Computed values

Compound, Space group, Functional, Result
Sr4V4O11, C2, r2SCAN, formation energy from the elements -2.97 eV/atom
LiPdSn2, "Fm-3m, #225", r²SCAN+rVV10, D_calc 7.76 g/cm³; energy relative to the most stable decomposition products 113 meV/atom; cohesive energy of the solid 3.59 eV/atom; density of states at the Fermi level 0.43 per eV per atom
Gd3(BO3)2F3, C2/c, r2SCAN, bulk modulus B 137 GPa
Gd2MnAl4Si2, "I4/mmm, #139", r2SCAN, D_calc 5.25 g/cm³; energy relative to the most stable decomposition products 53 meV/atom; cohesive energy of the solid 4.36 eV/atom; density of states at the Fermi level 0.40 per eV per atom
RbNaS, "P4/nmm, #129", r2SCAN, total magnetic moment per atom 0.00 Bohr magnetons per atom
Zr5Sn4, "P63/mcm, #193", r2SCAN, formation energy from the elements -0.65 eV/atom
Sr3HoRhO6, R-3c, r2SCAN, D_calc 6.69 g/cm³; energy relative to the most stable decomposition products -62 meV/atom
Rb7Na4CaCe4F24, "P1, #1", r²SCAN+U, volume per atom 18.4 Å^3/atom
Zr2Ni3, "Cmcm, #63", r2SCAN, formation energy from the elements -0.36 eV/atom
Ca2BiO2(AsO4), "Cmc21, #36", r2SCAN, D_calc 5.20 g/cm³; energy relative to the most stable decomposition products -28 meV/atom; cohesive energy of the solid 4.94 eV/atom
Ta3GaC, Cmcm, revTPSS, formation energy from the elements -0.57 eV/atom
Ag6In, "R-3, #148", r2SCAN, formation energy from the elements 0.02 eV/atom
CdZn15Si8O32, "P1, #1", r²SCANh, calculated SOC-corrected band gap 4.24 eV; D_calc 4.34 g/cm³; energy relative to the most stable decomposition products 21 meV/atom
CsBeP, "P4/nmm, #129", HSE06, calculated bandgap energy 0.00 eV
Hf5Al3C, "P63/mcm, #193", r2SCAN, bulk modulus B 124 GPa
Mn3Co, "Immm, #71", r2SCAN, bulk modulus B 113 GPa